Calculated properties

## CoPt2Ni3 in P3m1, (11-20) surface, 6.6 Å film
EAM (force field) results
E_surf: 2.41 J/m2

## NaIrS₂ (112̄0) surface in P3̄m1, film thickness 9.1 Å
r²SCAN results
E_surf: 1.25 J/m2

## Ag₂CdSiS₄ (100) surface in I4̄2m, film thickness 13.8 Å
SCAN+rVV10 results
remark: doubtful: it includes the strain energy of another functional's geometry
E_surf: 0.84 J/m2

## Ir₅Co (101̄0) surface in P6̄2m, film thickness 16.1 Å
rMS-RPBEl results
remark: not the ground state; doubtful: it includes the strain energy of another functional's geometry
E_surf: 3.14 J/m2

## ScCoFeGe₂ (100) surface in I4̄m2, film thickness 5.8 Å
DFT-LDA results
remark: doubtful: it includes the strain energy of another functional's geometry
E_surf: 2.35 J/m2

## BaCF (010) surface in C2/m, film thickness 8.7 Å
HSE results
E_surf: 0.50 J/m2

## Mg2Y in I41/amd, (001) surface, 20.6 Å film
r²SCAN results
E_surf: 0.91 J/m2

## La₃NiSi₃ (010) surface in Imm2, film thickness 6.5 Å
SevenNet-l3i5 (machine-learned potential) results
E_surf: 1.09 J/m2

## BaSe2S in P-421m, (100) surface, 14.1 Å film
GGA-PBEsol results
E_surf: 0.39 J/m2

## Cs₂PtF₆ (caesium hexafluoroplatinate(IV)) in P3̄m1, (112̄0) face, film thickness 9.3 Å
PET-MAD-S 1.6 (machine-learned potential) results
E_surf: 0.39 J/m2

## Ca₂PtAu (010) surface in P2₁/m, film thickness 8.8 Å
PET-MAD-S 1.6 (machine-learned potential) results
E_surf: 0.90 J/m2

## W₄AlSe₈ (001) surface in F4̄3m, film thickness 15.2 Å
r2SCAN+D3(BJ)+SOC results
remark: doubtful: it includes the strain energy of another functional's geometry
E_surf: 0.62 J/m2

## ordered Cd₀.₂Zn₀.₈S₀.₄Te₀.₆ (010) surface in Cm, film thickness 8.3 Å
GGA-PBEsol results
E_surf: 0.33 J/m2

## Ca₂Cr₃O₈ (110) surface in C2/m, film thickness 15.3 Å
HSE results
remark: doubtful: it includes the strain energy of another functional's geometry
E_surf: 0.90 J/m2

## Ti₃GeC (110) surface in Cmcm, film thickness 12.1 Å
SevenNet-l3i5 (machine-learned potential) results
E_surf: 1.96 J/m2

## Y₄Ga₂O (100) surface in I4/mmm, film thickness 11.2 Å
BEEF-vdW results
remark: doubtful: it includes the strain energy of another functional's geometry
E_surf: 1.08 J/m2

## In2PSb in C2, (100) surface, 17.5 Å film
HSE results
E_surf: 0.53 J/m2

## Au₃Cu₂ (110) surface in I4/mmm, film thickness 8.0 Å
BEEF-vdW results
remark: doubtful: it includes the strain energy of another functional's geometry
E_surf: 0.98 J/m2
expt.: Cu0.4Au0.6 (alloy): mean surface energy = 0.91 J/m² (1123 K)

## SrBiF₅ (110) surface in C2/c, film thickness 8.4 Å
SevenNet-l3i5 (machine-learned potential) results
E_surf: 0.35 J/m2

## Rh₄Cu (101̄1) surface in R3̄m, film thickness 6.9 Å
r²SCAN results
E_surf: 2.50 J/m2

## HgGeS (112̄0) surface in P3m1, film thickness 7.1 Å
HSE results
remark: doubtful: it includes the strain energy of another functional's geometry
E_surf: 0.18 J/m2

## Sr₂OTe (010) surface in Cmcm, film thickness 14.6 Å
GGA-PBEsol results
E_surf: 0.52 J/m2

## IrB (iridium monoboride) in Pnma, (010) face, film thickness 3.8 Å
PET-MAD-S 1.6 (machine-learned potential) results
E_surf: 2.49 J/m2

## MgPdGa (100) surface in I4mm, film thickness 4.9 Å
WC results
remark: doubtful: it includes the strain energy of another functional's geometry
E_surf: 1.52 J/m2